Computed values

Formula	Symmetry	Functional	Modulus of elasticity in shear [GPa]	Young's modulus E [GPa]
V3C2	Immm	r²SCAN	145	358